Relaxed structures from a DFT study of Mo on Si's site at the Si core of the basal 30° Shockley partial in SiC (P63mc)

They can include metastable forms and reference structures, such as a clean host or a free molecule. Learned potentials proposed many of the starting structures, and made any amorphous part.

The defect in the dipole's cell (C448MoSi447, charge -1, net moment 3 μB), relaxed in r2SCAN:
896
Lattice="19.1785 -20.1684 -0.681 18.2296 20.1684 0.7312 0 0 12.3107" pbc="T T T"
Si 11.869 0.266 0.045
C 24.362 -2.807 0.135
Si 20.806 -2.201 0.121
C 15.393 -0.329 0.084
C 17.274 -17.956 0.199
Si 20.837 -17.333 0.2
C 20.889 -5.355 0.231
Si 19.1 -4.729 0.222
C 19.04 -2.834 0.151
Si 15.488 -2.218 0.19
Si 26.139 -2.165 0.154
C 15.555 -15.433 0.292
C 20.889 -15.442 0.252
Si 19.114 -14.809 0.264
C 19.141 -12.913 0.292
C 24.502 -12.927 0.312
Si 15.585 -12.288 0.328
Si 20.925 -12.29 0.291
C 15.592 -10.403 0.325
C 20.93 -10.399 0.299
Si 17.368 -9.772 0.301
Si 22.712 -9.764 0.317
C 17.36 -7.879 0.28
C 22.701 -7.864 0.307
Si 15.581 -7.261 0.296
Si 20.915 -7.244 0.275
C 15.559 -5.375 0.268
C 26.254 -5.334 0.319
Si 13.78 -4.756 0.31
Si 24.454 -4.699 0.252
C 13.739 -2.862 0.274
Si 10.25 -2.318 0.337
C 13.807 -12.901 0.368
C 10.257 -10.391 0.429
C 26.287 -10.404 0.378
Si 12.036 -9.775 0.377
Si 28.07 -9.763 0.449
C 12.033 -7.892 0.356
Si 10.253 -7.287 0.418
Si 26.274 -7.223 0.371
C 10.249 -5.414 0.421
C 28.063 -7.852 0.474
Si 8.48 -4.785 0.496
Si 29.899 -4.709 0.511
C 8.488 -2.907 0.536
C 29.984 -2.86 0.487
C 31.681 -5.361 0.599
Si 8.669 0.248 0.592
C 3.225 -2.845 0.669
Si 5.001 -2.222 0.652
Si 31.742 -2.198 0.704
C 5.077 -0.327 0.75
Si 3.328 0.312 0.78
Si 35.424 0.32 0.847
C 31.886 -0.301 0.854
C 3.428 2.203 0.876
Si 7.052 2.788 0.939
Si 30.143 0.336 0.954
C 8.849 2.115 0.989
C 30.211 2.252 1.033
Si 33.741 2.844 0.971
C 7.091 4.685 0.995
Si 5.304 5.339 0.964
Si 7.112 7.862 1.037
Si 10.698 5.299 1.121
Si 32.019 5.375 1.076
C 10.69 7.213 1.122
Si 28.482 2.959 1.15
C 28.491 4.823 1.168
Si 26.712 5.415 1.243
C 26.709 7.296 1.233
Si 12.472 7.857 1.205
Si 28.488 7.902 1.175
C 12.464 9.756 1.215
Si 24.928 10.397 1.229
C 24.93 12.279 1.224
Si 12.475 12.924 1.248
C 24.996 2.251 1.316
C 12.498 4.685 1.257
C 23.182 4.751 1.322
Si 16.078 5.35 1.326
Si 21.406 5.371 1.341
C 16.053 7.246 1.283
C 21.384 7.264 1.309
Si 17.829 7.876 1.304
Si 23.155 7.894 1.284
C 17.819 9.765 1.293
C 23.151 9.775 1.266
Si 14.25 10.391 1.262
Si 19.598 10.399 1.293
C 14.257 12.287 1.284
C 19.606 12.292 1.301
Si 17.83 12.916 1.31
Si 23.16 12.907 1.271
C 17.858 14.804 1.342
C 23.177 14.791 1.302
Si 16.084 15.44 1.343
Si 21.413 15.431 1.339
Si 25.073 0.347 1.43
C 14.34 2.19 1.421
C 19.705 2.215 1.425
Si 12.525 2.787 1.353
Si 17.918 2.837 1.424
Si 23.225 2.861 1.37
C 17.865 4.726 1.357
C 16.143 17.334 1.407
Si 17.927 17.964 1.423
C 23.335 -0.299 1.518
Si 19.805 0.319 1.529
C 18.009 19.86 1.501
C 18.055 -0.321 1.57
Si 14.451 0.299 1.598
C 19.935 -17.959 1.725
Si 18.169 -17.329 1.746
C 16.388 -2.846 1.729
C 21.708 -2.824 1.684
C 26.943 -2.812 1.704
Si 18.144 -2.21 1.68
Si 23.48 -2.187 1.666
C 12.662 -0.351 1.693
C 18.218 -15.438 1.798
Si 16.447 -14.805 1.829
Si 21.793 -14.815 1.799
C 21.819 -12.917 1.828
Si 18.252 -12.29 1.836
Si 23.606 -12.294 1.848
C 18.259 -10.401 1.838
Si 20.037 -9.768 1.834
C 14.693 -7.88 1.845
C 20.027 -7.872 1.818
Si 18.246 -7.253 1.812
Si 23.593 -7.23 1.85
C 18.22 -5.365 1.774
C 23.571 -5.337 1.804
Si 16.438 -4.739 1.789
Si 21.774 -4.718 1.764
Si 12.827 -2.234 1.806
C 16.472 -12.911 1.858
Si 12.924 -12.276 1.917
C 12.927 -10.397 1.908
C 23.607 -10.398 1.863
Si 14.702 -9.772 1.867
Si 25.391 -9.76 1.907
C 25.381 -7.853 1.909
Si 12.912 -7.267 1.882
C 12.893 -5.379 1.866
Si 11.113 -4.758 1.943
Si 27.125 -4.665 1.864
Si 9.365 -9.776 1.976
C 9.363 -7.899 1.962
Si 7.59 -7.278 2.023
Si 28.961 -7.197 2.034
C 7.599 -5.401 2.046
C 28.964 -5.271 2.047
C 11.066 -2.832 1.95
Si 5.84 -4.751 2.107
Si 7.666 -2.259 2.118
Si 32.584 -4.718 2.165
C 5.879 -2.857 2.165
C 32.644 -2.824 2.243
Si 2.352 -2.209 2.219
Mo 28.94 -2.224 2.196
C 7.829 -0.367 2.196
Si 34.436 -2.202 2.274
C 2.425 -0.313 2.297
Si 0.671 0.319 2.321
Si 6.027 0.288 2.279
C 34.531 -0.305 2.376
Si 32.767 0.328 2.419
Si 27.656 0.534 2.367
C 6.128 2.175 2.446
Si 4.346 2.82 2.432
C 29.325 -0.187 2.54
C 32.851 2.222 2.506
C 4.396 4.713 2.488
Si 9.782 2.729 2.619
Si 31.096 2.864 2.577
C 9.792 4.647 2.624
C 31.129 4.756 2.622
Si 8.001 5.311 2.558
C 8.008 7.222 2.582
C 27.615 2.371 2.715
Si 29.371 5.416 2.698
C 29.377 7.296 2.706
Si 9.793 7.853 2.651
C 9.786 9.757 2.677
Si 11.567 10.4 2.744
Si 25.854 2.915 2.826
C 25.826 4.792 2.8
Si 13.396 5.331 2.798
Si 24.056 5.395 2.845
C 13.376 7.232 2.759
C 18.722 7.255 2.85
C 24.043 7.281 2.821
Si 15.155 7.867 2.81
Si 20.495 7.883 2.846
Si 25.819 7.9 2.778
C 15.146 9.758 2.807
C 20.487 9.769 2.83
C 25.816 9.776 2.76
Si 16.927 10.395 2.829
Si 22.264 10.401 2.81
C 11.566 12.308 2.773
C 16.935 12.29 2.844
C 22.27 12.289 2.812
Si 15.155 12.917 2.832
Si 20.497 12.914 2.841
C 11.607 2.137 2.895
C 22.355 2.229 2.928
Si 15.239 2.825 2.948
Si 20.578 2.846 2.95
C 15.191 4.714 2.866
C 20.527 4.735 2.892
Si 18.747 5.36 2.889
C 15.185 14.807 2.866
C 20.521 14.801 2.872
Si 18.753 15.436 2.891
C 26.043 -0.249 2.983
Si 22.445 0.332 3.04
C 17.037 2.206 2.973
C 18.803 17.33 2.951
C 15.402 -0.334 3.129
C 20.694 -0.311 3.088
Si 17.148 0.311 3.085
C 19.04 -2.834 3.234
Si 20.805 -2.2 3.206
Si 26.185 -2.128 3.227
C 17.275 -17.955 3.277
Si 20.838 -17.333 3.275
C 20.89 -15.442 3.329
Si 19.114 -14.809 3.341
C 15.56 -5.376 3.343
C 20.888 -5.354 3.313
Si 19.099 -4.728 3.302
Si 24.465 -4.69 3.343
C 13.74 -2.867 3.331
C 24.399 -2.791 3.257
Si 15.488 -2.222 3.255
Si 11.791 0.256 3.294
C 15.556 -15.431 3.369
C 13.808 -12.9 3.446
C 19.141 -12.913 3.37
C 24.5 -12.923 3.389
Si 15.586 -12.287 3.404
Si 20.925 -12.29 3.368
C 15.592 -10.402 3.4
C 20.93 -10.399 3.376
Si 17.368 -9.772 3.377
Si 22.712 -9.763 3.396
C 12.033 -7.892 3.433
C 17.36 -7.879 3.356
C 22.701 -7.864 3.386
Si 15.581 -7.261 3.374
Si 20.915 -7.244 3.355
C 26.265 -5.311 3.422
Si 13.781 -4.758 3.382
C 10.257 -10.39 3.507
C 26.287 -10.403 3.457
Si 12.037 -9.775 3.453
Si 28.07 -9.761 3.523
C 28.063 -7.848 3.549
Si 10.253 -7.288 3.486
Si 26.277 -7.211 3.46
C 10.248 -5.416 3.491
Si 8.477 -4.791 3.585
C 8.475 -2.917 3.647
Si 10.229 -2.316 3.597
C 31.688 -5.354 3.68
Si 29.922 -4.668 3.651
C 3.225 -2.844 3.741
Si 5.002 -2.222 3.721
Si 31.796 -2.175 3.82
C 5.086 -0.327 3.794
Si 3.332 0.312 3.837
Si 8.595 0.263 3.841
C 30.08 -2.814 3.862
Si 35.43 0.321 3.926
C 31.896 -0.279 3.967
C 3.431 2.202 3.95
Si 7.037 2.804 4.023
Si 33.743 2.847 4.048
Si 5.3 5.344 4.043
Si 30.143 0.39 4.053
C 8.814 2.139 4.085
C 30.224 2.273 4.14
C 7.083 4.696 4.074
Si 7.112 7.863 4.115
C 10.218 -0.507 4.159
Si 28.48 2.927 4.235
Si 10.7 5.3 4.195
Si 32.02 5.377 4.154
C 10.691 7.213 4.198
C 12.503 4.689 4.328
C 28.488 4.806 4.251
Si 26.714 5.413 4.32
C 26.71 7.295 4.311
Si 12.473 7.857 4.281
Si 28.488 7.905 4.253
C 12.465 9.756 4.292
C 23.151 9.776 4.344
Si 14.25 10.392 4.339
Si 24.928 10.398 4.306
C 24.931 12.281 4.3
Si 12.476 12.929 4.327
Si 23.16 12.908 4.346
C 24.997 2.26 4.391
Si 12.538 2.798 4.424
Si 23.226 2.863 4.445
C 17.864 4.725 4.435
C 23.182 4.753 4.399
Si 16.076 5.349 4.405
Si 21.406 5.372 4.419
C 16.052 7.245 4.361
C 21.384 7.264 4.387
Si 17.829 7.876 4.382
Si 23.155 7.895 4.362
C 17.819 9.764 4.37
Si 19.598 10.398 4.371
C 14.257 12.29 4.361
C 19.607 12.291 4.379
Si 17.83 12.916 4.388
C 17.859 14.804 4.421
C 23.177 14.791 4.375
Si 16.086 15.44 4.421
Si 21.413 15.431 4.414
Si 25.114 0.365 4.491
C 14.357 2.192 4.492
C 19.702 2.215 4.504
Si 17.915 2.835 4.503
C 16.146 17.335 4.487
Si 17.929 17.964 4.501
C 23.357 -0.288 4.583
Si 19.795 0.319 4.609
C 18.012 19.86 4.581
C 12.846 -0.366 4.749
C 18.037 -0.319 4.651
Si 14.536 0.298 4.66
C 19.938 -17.959 4.803
Si 18.17 -17.33 4.824
Si 21.776 -4.716 4.844
C 16.377 -2.842 4.807
C 21.715 -2.82 4.765
Si 18.137 -2.209 4.759
Si 23.486 -2.174 4.754
C 18.218 -15.439 4.876
Si 16.448 -14.805 4.908
Si 21.79 -14.811 4.877
C 16.471 -12.91 4.936
C 21.817 -12.914 4.906
Si 18.252 -12.29 4.913
Si 23.606 -12.294 4.927
C 18.258 -10.401 4.916
C 23.608 -10.398 4.942
Si 14.707 -9.777 4.945
Si 20.037 -9.768 4.912
C 14.704 -7.893 4.922
C 20.025 -7.873 4.895
Si 18.243 -7.252 4.889
Si 23.593 -7.23 4.928
C 12.926 -5.419 4.943
C 18.217 -5.364 4.853
C 23.572 -5.337 4.883
Si 16.433 -4.737 4.867
C 27.217 -2.726 4.852
Si 12.872 -2.261 4.879
Si 12.925 -12.274 4.995
C 12.928 -10.395 4.986
Si 25.392 -9.759 4.986
C 9.365 -7.891 5.041
C 25.382 -7.851 4.989
Si 12.929 -7.287 4.96
Si 11.153 -4.838 5.017
Si 27.193 -4.653 4.955
C 11.166 -3.008 5.019
Si 9.366 -9.772 5.054
Si 7.589 -7.279 5.102
Si 28.965 -7.217 5.108
C 7.591 -5.406 5.126
C 28.975 -5.32 5.128
Si 5.83 -4.757 5.185
Si 32.596 -4.712 5.244
C 5.846 -2.87 5.245
Si 7.603 -2.251 5.199
C 32.694 -2.822 5.341
Si 2.36 -2.209 5.297
Si 29.068 -2.131 5.254
C 7.617 -0.357 5.296
Si 34.462 -2.199 5.366
C 2.445 -0.313 5.374
Si 0.68 0.318 5.4
Si 5.931 0.304 5.37
C 34.549 -0.302 5.458
Si 32.794 0.337 5.493
C 6.103 2.189 5.526
Si 4.335 2.832 5.511
C 29.186 -0.247 5.55
C 32.86 2.229 5.59
C 4.389 4.721 5.566
Si 8.003 5.312 5.635
Si 9.8 2.742 5.686
Si 31.107 2.879 5.662
C 9.798 4.654 5.701
C 31.134 4.765 5.705
C 8.009 7.222 5.66
Si 9.793 7.853 5.727
C 27.595 2.374 5.787
Si 29.374 5.421 5.769
C 13.374 7.23 5.837
C 29.379 7.299 5.781
C 9.787 9.758 5.753
C 25.817 9.778 5.837
Si 11.57 10.398 5.821
C 11.57 12.302 5.849
C 10.245 -0.515 5.899
Si 25.84 2.925 5.901
C 15.189 4.714 5.947
C 25.823 4.797 5.879
Si 13.393 5.328 5.879
Si 24.053 5.398 5.922
C 18.722 7.255 5.927
C 24.043 7.283 5.899
Si 15.154 7.867 5.888
Si 20.495 7.883 5.924
Si 25.819 7.902 5.855
C 15.145 9.759 5.884
C 20.488 9.77 5.908
Si 16.927 10.395 5.907
Si 22.264 10.402 5.888
C 16.936 12.29 5.922
C 22.271 12.291 5.89
Si 15.156 12.917 5.91
Si 20.498 12.915 5.918
C 15.19 14.806 5.946
C 25.953 -0.283 6.038
C 11.638 2.155 5.954
C 22.358 2.23 6.005
Si 15.235 2.824 6.029
Si 20.579 2.846 6.027
C 20.528 4.736 5.969
Si 18.747 5.361 5.966
C 20.523 14.802 5.95
Si 18.755 15.437 5.97
C 18.807 17.332 6.03
Si 22.455 0.335 6.108
Si 27.6 0.553 6.149
C 17.033 2.207 6.055
C 15.392 -0.329 6.239
C 20.702 -0.31 6.16
Si 11.869 0.266 6.2
Si 17.143 0.312 6.183
C 19.041 -2.833 6.309
C 24.43 -2.799 6.321
Si 15.487 -2.218 6.345
Si 20.807 -2.199 6.282
Si 26.217 -2.137 6.319
C 17.278 -17.954 6.358
Si 20.837 -17.332 6.355
C 15.557 -15.43 6.45
C 20.889 -15.442 6.407
Si 19.114 -14.809 6.419
C 19.141 -12.913 6.447
Si 20.925 -12.29 6.446
C 17.359 -7.879 6.435
Si 20.914 -7.245 6.432
C 15.558 -5.375 6.423
C 20.888 -5.355 6.389
Si 19.099 -4.729 6.378
Si 24.471 -4.695 6.417
C 13.738 -2.862 6.429
C 13.808 -12.898 6.526
C 24.502 -12.927 6.467
Si 15.586 -12.287 6.484
C 15.592 -10.402 6.481
C 20.93 -10.399 6.454
C 26.287 -10.405 6.534
Si 12.036 -9.775 6.532
Si 17.368 -9.772 6.456
Si 22.712 -9.763 6.473
C 12.033 -7.892 6.511
C 22.7 -7.864 6.463
Si 15.58 -7.261 6.452
Si 26.283 -7.208 6.535
C 26.279 -5.297 6.494
Si 13.779 -4.756 6.465
Si 10.25 -2.318 6.492
C 10.257 -10.391 6.584
Si 28.07 -9.765 6.601
C 28.064 -7.856 6.626
Si 10.253 -7.286 6.573
C 10.249 -5.414 6.577
Si 8.479 -4.785 6.652
Si 29.896 -4.689 6.7
C 8.487 -2.906 6.691
Si 8.668 0.248 6.747
C 31.677 -5.345 6.754
C 3.226 -2.845 6.825
C 29.952 -2.796 6.795
Si 5.001 -2.222 6.808
Si 31.771 -2.189 6.862
C 5.078 -0.327 6.906
Si 3.329 0.312 6.936
C 31.894 -0.292 7.012
Si 35.432 0.323 7.007
C 3.429 2.203 7.031
Si 30.154 0.35 7.09
C 8.849 2.115 7.144
Si 7.051 2.788 7.093
Si 33.746 2.848 7.13
Si 5.304 5.338 7.119
C 30.211 2.25 7.197
C 7.091 4.685 7.15
Si 32.021 5.38 7.235
Si 7.112 7.861 7.192
Si 28.484 2.969 7.307
C 28.493 4.828 7.325
Si 10.698 5.299 7.276
C 10.69 7.213 7.277
Si 28.489 7.903 7.331
C 12.498 4.685 7.412
Si 26.712 5.417 7.398
C 16.053 7.246 7.438
C 26.709 7.297 7.389
Si 12.473 7.856 7.359
Si 23.155 7.895 7.44
C 12.465 9.755 7.37
C 17.82 9.765 7.448
C 23.151 9.775 7.422
Si 14.249 10.393 7.417
Si 19.598 10.398 7.448
Si 24.928 10.397 7.384
C 14.255 12.293 7.438
C 24.93 12.279 7.379
Si 12.472 12.93 7.403
Si 23.16 12.907 7.426
C 24.998 2.251 7.47
Si 12.524 2.788 7.508
Si 23.225 2.862 7.525
C 17.865 4.726 7.512
C 23.183 4.752 7.477
Si 16.078 5.351 7.482
Si 21.406 5.371 7.497
C 21.385 7.264 7.465
Si 17.829 7.876 7.459
C 19.607 12.291 7.457
Si 17.83 12.915 7.466
C 17.86 14.804 7.499
C 23.177 14.791 7.458
Si 16.089 15.44 7.501
Si 21.413 15.431 7.495
Si 25.076 0.348 7.586
C 14.34 2.191 7.576
C 19.703 2.217 7.58
Si 17.917 2.837 7.58
C 16.158 17.334 7.575
Si 17.936 17.964 7.584
C 18.054 -0.321 7.725
C 23.339 -0.298 7.672
Si 19.803 0.321 7.684
C 18.015 19.86 7.66
C 21.721 -2.823 7.837
Si 18.141 -2.21 7.835
Si 23.498 -2.184 7.828
C 12.662 -0.351 7.848
Si 14.451 0.299 7.753
C 19.937 -17.958 7.882
Si 18.171 -17.328 7.903
C 18.218 -5.366 7.929
Si 16.437 -4.739 7.944
Si 21.777 -4.718 7.918
C 16.385 -2.846 7.883
C 27.204 -2.721 7.948
C 18.219 -15.438 7.954
Si 16.449 -14.804 7.987
Si 21.793 -14.815 7.954
C 16.473 -12.911 8.014
C 21.819 -12.917 7.983
Si 18.252 -12.29 7.991
Si 23.606 -12.294 8.003
C 18.259 -10.402 7.994
C 23.608 -10.399 8.018
Si 14.702 -9.771 8.022
Si 20.037 -9.769 7.99
C 14.693 -7.88 8
C 20.025 -7.874 7.972
Si 12.912 -7.267 8.038
Si 18.244 -7.253 7.967
Si 23.593 -7.231 8.004
C 12.892 -5.379 8.021
C 23.574 -5.337 7.957
Si 27.189 -4.653 8.042
Si 12.826 -2.234 7.961
Si 12.925 -12.275 8.074
C 12.927 -10.396 8.064
Si 9.365 -9.776 8.132
Si 25.392 -9.76 8.061
C 9.363 -7.899 8.118
C 25.383 -7.851 8.062
Si 11.113 -4.758 8.098
C 11.066 -2.832 8.105
Si 7.59 -7.277 8.178
Si 28.962 -7.221 8.184
C 7.599 -5.401 8.201
C 28.972 -5.32 8.2
Si 5.84 -4.751 8.262
Si 32.583 -4.717 8.321
C 5.879 -2.856 8.321
Si 7.667 -2.259 8.273
Si 29.056 -2.155 8.309
C 32.644 -2.823 8.401
Si 2.356 -2.209 8.377
Si 34.441 -2.201 8.435
C 7.829 -0.367 8.351
Si 6.028 0.287 8.434
C 2.427 -0.313 8.454
C 34.531 -0.304 8.533
Si 0.674 0.319 8.479
Si 27.635 0.547 8.51
C 29.276 -0.287 8.628
Si 32.769 0.329 8.575
C 6.128 2.175 8.601
Si 4.346 2.82 8.587
C 4.396 4.713 8.643
C 32.852 2.222 8.664
Si 31.097 2.862 8.737
Si 8.001 5.31 8.713
C 8.008 7.221 8.737
Si 9.782 2.728 8.774
C 9.792 4.646 8.78
C 31.13 4.754 8.779
Si 9.793 7.851 8.805
C 9.787 9.754 8.83
C 27.62 2.368 8.868
Si 29.372 5.415 8.857
C 13.376 7.232 8.914
C 29.378 7.295 8.863
Si 25.819 7.9 8.934
C 25.816 9.776 8.915
Si 11.569 10.396 8.899
C 11.569 12.302 8.926
Si 25.853 2.914 8.982
C 15.191 4.714 9.021
C 20.527 4.736 9.048
C 25.828 4.79 8.955
Si 13.396 5.331 8.953
Si 18.746 5.361 9.044
Si 24.056 5.394 9
C 18.722 7.255 9.005
C 24.044 7.281 8.977
Si 15.155 7.868 8.965
Si 20.495 7.883 9.001
C 15.145 9.76 8.962
C 20.487 9.769 8.986
Si 16.926 10.395 8.985
Si 22.264 10.401 8.966
C 16.934 12.291 8.999
C 22.27 12.289 8.968
Si 15.153 12.918 8.988
Si 20.498 12.914 8.996
C 15.183 14.809 9.022
C 20.522 14.8 9.028
Si 18.755 15.436 9.048
C 26.048 -0.251 9.139
C 11.607 2.136 9.05
C 17.036 2.207 9.128
C 22.354 2.229 9.082
Si 15.239 2.825 9.103
Si 20.577 2.847 9.105
C 18.809 17.329 9.11
C 20.692 -0.311 9.239
Si 17.147 0.311 9.24
Si 22.443 0.333 9.193
C 15.401 -0.334 9.284
C 17.276 -17.955 9.433
Si 20.839 -17.333 9.431
C 19.037 -2.834 9.384
C 24.433 -2.791 9.396
Si 15.487 -2.222 9.41
Si 20.801 -2.2 9.353
Si 26.229 -2.125 9.416
Si 11.792 0.256 9.449
C 15.556 -15.432 9.525
C 20.89 -15.442 9.484
Si 19.115 -14.809 9.497
C 19.142 -12.913 9.525
C 24.499 -12.925 9.544
Si 20.925 -12.291 9.523
C 20.93 -10.4 9.531
Si 17.368 -9.772 9.533
Si 22.711 -9.766 9.55
C 17.359 -7.879 9.512
C 22.699 -7.867 9.538
Si 15.581 -7.261 9.529
Si 20.914 -7.246 9.508
C 15.559 -5.376 9.498
C 20.886 -5.357 9.463
Si 13.781 -4.758 9.538
Si 19.098 -4.729 9.455
Si 24.471 -4.692 9.493
C 13.739 -2.867 9.486
C 13.808 -12.901 9.601
Si 15.586 -12.288 9.559
C 15.592 -10.403 9.556
C 26.286 -10.408 9.61
Si 12.036 -9.775 9.609
C 12.033 -7.892 9.589
Si 10.253 -7.288 9.641
Si 26.28 -7.214 9.61
C 10.248 -5.416 9.647
C 26.273 -5.306 9.568
C 10.257 -10.39 9.662
Si 28.068 -9.769 9.678
C 28.061 -7.862 9.7
Si 8.477 -4.791 9.74
C 31.672 -5.349 9.833
Si 29.888 -4.695 9.776
C 8.475 -2.917 9.802
C 29.93 -2.803 9.839
Si 10.229 -2.316 9.753
C 3.228 -2.845 9.897
Si 5.003 -2.221 9.878
Si 31.746 -2.19 9.946
C 5.087 -0.326 9.95
Si 3.333 0.312 9.993
Si 8.595 0.263 9.997
C 31.865 -0.294 10.102
Si 35.428 0.321 10.082
C 3.432 2.202 10.106
Si 30.104 0.349 10.183
C 8.814 2.139 10.241
Si 7.037 2.804 10.179
Si 33.743 2.845 10.206
C 7.083 4.695 10.23
Si 5.3 5.343 10.198
C 10.219 -0.506 10.315
C 30.209 2.242 10.277
Si 32.021 5.376 10.31
Si 7.111 7.86 10.269
Si 28.474 2.917 10.398
C 28.487 4.798 10.407
Si 10.7 5.299 10.351
C 10.691 7.213 10.353
Si 12.473 7.855 10.437
Si 28.488 7.904 10.409
C 12.465 9.754 10.447
C 24.996 2.26 10.544
C 12.503 4.689 10.484
Si 26.714 5.41 10.477
C 16.052 7.245 10.516
C 21.385 7.264 10.542
C 26.71 7.292 10.466
Si 17.828 7.876 10.537
Si 23.156 7.894 10.517
C 17.819 9.765 10.526
C 23.151 9.775 10.499
Si 14.249 10.392 10.494
Si 19.598 10.398 10.526
Si 24.928 10.398 10.461
C 14.254 12.292 10.516
C 19.606 12.291 10.534
C 24.931 12.281 10.456
Si 12.47 12.928 10.482
Si 17.83 12.916 10.543
Si 23.161 12.908 10.502
C 23.178 14.791 10.531
Si 25.109 0.365 10.65
C 14.357 2.192 10.648
Si 12.538 2.798 10.579
Si 23.225 2.862 10.6
C 17.864 4.725 10.591
C 23.182 4.752 10.554
Si 16.076 5.349 10.56
Si 21.406 5.371 10.574
C 17.858 14.804 10.576
Si 16.085 15.44 10.577
Si 21.414 15.431 10.57
C 16.147 17.334 10.642
C 23.352 -0.29 10.73
C 19.702 2.215 10.659
Si 17.915 2.835 10.658
Si 17.931 17.964 10.657
C 18.011 19.86 10.737
C 18.037 -0.32 10.805
Si 14.536 0.298 10.815
Si 19.794 0.319 10.763
C 21.704 -2.823 10.903
Si 18.137 -2.209 10.912
Si 23.473 -2.179 10.889
C 12.847 -0.366 10.904
C 19.938 -17.96 10.958
Si 18.17 -17.33 10.979
C 18.219 -15.439 11.031
Si 21.79 -14.812 11.033
Si 18.243 -7.253 11.044
C 18.217 -5.364 11.007
C 23.567 -5.344 11.027
Si 16.433 -4.737 11.022
Si 21.773 -4.718 10.991
C 16.376 -2.842 10.962
C 27.174 -2.74 11.023
Si 12.872 -2.261 11.035
Si 16.448 -14.805 11.063
C 16.472 -12.911 11.091
C 21.817 -12.915 11.061
Si 12.925 -12.275 11.15
Si 18.252 -12.29 11.069
Si 23.605 -12.295 11.082
C 12.928 -10.396 11.141
C 18.258 -10.402 11.071
C 23.606 -10.401 11.097
Si 14.706 -9.777 11.1
Si 20.037 -9.769 11.067
Si 25.39 -9.765 11.137
C 14.704 -7.893 11.078
C 20.026 -7.873 11.05
C 25.379 -7.861 11.135
Si 12.929 -7.287 11.116
Si 23.592 -7.235 11.078
C 12.926 -5.419 11.098
Si 27.177 -4.665 11.118
Si 9.366 -9.773 11.21
C 9.365 -7.891 11.196
Si 11.153 -4.838 11.173
C 11.166 -3.008 11.175
Si 7.589 -7.279 11.257
Si 28.958 -7.228 11.258
C 7.592 -5.406 11.281
C 28.961 -5.339 11.267
Si 5.831 -4.757 11.34
Si 32.586 -4.719 11.397
C 5.847 -2.87 11.401
Si 7.604 -2.251 11.355
Si 29.01 -2.155 11.379
C 32.655 -2.828 11.467
Si 2.359 -2.209 11.453
Si 34.44 -2.202 11.506
C 7.617 -0.357 11.452
C 2.444 -0.313 11.529
Si 5.931 0.304 11.526
C 34.534 -0.305 11.606
Si 0.679 0.317 11.555
Si 32.774 0.326 11.644
C 29.173 -0.271 11.688
C 6.104 2.189 11.681
C 32.853 2.221 11.739
Si 4.335 2.832 11.667
C 4.39 4.721 11.722
Si 9.801 2.742 11.842
Si 31.098 2.864 11.808
Si 8.003 5.311 11.791
C 8.008 7.222 11.815
C 27.592 2.352 11.944
C 9.798 4.654 11.857
C 31.131 4.756 11.852
Si 29.373 5.416 11.925
C 29.378 7.296 11.936
Si 9.793 7.852 11.884
C 9.786 9.756 11.909
C 25.824 4.792 12.034
Si 13.393 5.328 12.035
C 13.374 7.23 11.993
Si 15.154 7.866 12.043
Si 25.819 7.901 12.011
C 15.145 9.758 12.039
C 25.817 9.778 11.992
Si 11.569 10.395 11.976
Si 22.264 10.401 12.043
C 11.568 12.299 12.004
C 22.271 12.291 12.045
C 10.245 -0.515 12.055
C 11.638 2.155 12.11
Si 25.842 2.917 12.057
C 15.189 4.713 12.102
C 20.528 4.735 12.125
Si 18.747 5.36 12.121
Si 24.054 5.396 12.078
C 18.722 7.255 12.082
C 24.043 7.282 12.054
Si 20.495 7.883 12.079
C 20.488 9.77 12.063
Si 16.926 10.394 12.062
C 16.935 12.29 12.077
Si 15.154 12.917 12.066
Si 20.498 12.915 12.073
C 15.184 14.806 12.099
C 20.523 14.802 12.105
Si 18.754 15.437 12.125
C 25.935 -0.291 12.194
C 17.034 2.207 12.21
C 22.358 2.228 12.16
Si 15.236 2.824 12.184
Si 20.579 2.845 12.182
C 18.807 17.331 12.185
C 20.701 -0.312 12.314
Si 17.144 0.311 12.338
Si 22.455 0.332 12.261
Si 27.597 0.518 12.323
